Crystal	Space group	Case	Functional	Remark	Result
zinc-blende ZnSe	F-43m	In on Zn's site next to a vacancy of Se, charge -1, atom: Se with 3 Zn at 2.44 to 2.45 Å and 1 In at 2.79 Å, 2.5 Å from the defect	PBEsol ΔSCF on r2SCAN geometries	such values missed their lab check, which had only other elements	ΔBE(Se 3d) vs. defect-free bulk -0.53 eV
gaseous RuF(CO)	-	name: carbonylfluororuthenium	binary-encounter-Bethe (BEB) theory on G0W0 levels//ωB97X-D3(BJ)	not checked against measurements	maximum total electron ionization cross section σ_max 10.1 Å²; E(σ_max) for electron-impact ionization 90 eV
shorted FeCAP made of (001)-oriented Pca21 Hf0.5Zr0.5O2 and (111)-oriented, titanium-terminated TiN electrodes	-	8 cation planes thick, ordered alloy, rock-salt TiN strained to fit the film, abrupt single-domain model, polarization counted from cubic fluorite, with 1/2 O removed and 1/2 N added for each outermost cation at its top interface, polarized away from the top interface	PBEsol with a finer k-mesh on r2SCAN+rVV10 geometries	the same calculation in HSE06 missed its lab check; the film became distorted at an interface	electron injection barrier at the electrode from which the polarization points away 0.97 eV; electron Schottky barrier height with polarization pointing toward the interface 0.32 eV; hole injection barrier at the electrode from which the polarization points away 3.04 eV; Φp (P pointing toward the interface) 3.68 eV
rutile GeO2	-	Si–vacancy complex (Si_Ge–v_O), orthorhombic C_2v center, charge q = +2	HSE06 at r2SCAN's lattice	-	defect bond length d_Si-O (shortest) 1.658 angstrom
β-Si3N4(0001) with 6.0 NH2 and 6.0 NH per nm²	-	gain peak (mostly the bend of NH bonded to two Si; the lower in wavenumber of 2 such) in the infrared difference spectrum (after less before, reacting groups only, field normal to the surface, 20 cm-1 line width) of the step Ru(chd)(CO)3 → Ru(chd)(CO)2* + CO (chd = 1,3-cyclohexadiene), 1.5 nm² cell	r2SCAN+rVV10	such values missed their lab check in r2SCAN+rVV10; the product may have lower forms	harmonic normal-mode frequency 1153 cm-1
the reaction Ti(CH3)Cl3* → Ti(CH3)Cl2* + Cl* on Al-terminated γ-TiAl(110) precovered with 8.8 Cl per nm²	-	1.37 nm² cell	harmonic transition-state theory on optB88-vdW//rev-vdW-DF2	the same calculation in rev-vdW-DF2 missed its lab check on clean surfaces' barriers; the surface itself rearranges; counts from the reactant's rearranged layer; the top may be too high, as its layer is in a higher form than the reactant's; the search may have missed a lower arrangement of the layer; may include a further rebuilding of the surface; the layer is metastable; only an estimate, as no saddle converged; may be too fast, as any rise to the separated fragments isn't counted	log10 of the reactive sticking coefficient at 300 °C, neglecting site blocking by the layer -28.2
alpha-quartz SiO2	P3221, no. 154	B–Zr complex (B_Si–Zr_Si), lowest-energy configuration for each charge state	DD-r2SCAN	not checked against measurements	relaxation volume of the defect with charge 0 4.1 Å3
amorphous HfO2 on monolayer MoS2	-	O atom (bonded to 4 Hf at 2.02 to 2.70 Å; 2.3 Å from the defect's centre; 4.7 Å into the amorphous HfO2 from the interface) at an O vacancy (charge 0; 5.1 Å into the amorphous HfO2 from the interface) in a stack	r2SCAN ΔSCF on HSE06+D3(BJ) geometries	atoms' shifts narrowly missed their lab check; one small model of the interface	defect-induced shift in the O 1s binding energy of the same atom 0.05 eV